[r2SCAN+rVV10] triclinic C15H8Br2O3 in P-1: electron effective mass = 22.00 electron masses
[DFT-r2SCAN] YbB2O4Cl in P-1: electron effective mass = 22.00 electron masses
[r2SCAN+rVV10] monoclinic ErCeK2Se4 in P2/m: electron effective mass = 1.70 electron masses
[r2SCAN+rVV10] monoclinic C3H5N5O in P21/c: electron effective mass = 1.60 electron masses
[HSE06 + spin-orbit coupling] beta-germanium telluride: electron effective mass = 0.09 electron masses
[DFT-r2SCAN] monoclinic Tb5As2O10Cl in C2/m: electron effective mass = 1.40 electron masses
[DFT-r2SCAN] stillwellite-type BaBAsO5: electron effective mass = 0.55 electron masses
[DFT-r2SCAN] TlCu2O2 in Imma: electron effective mass = 2.00 electron masses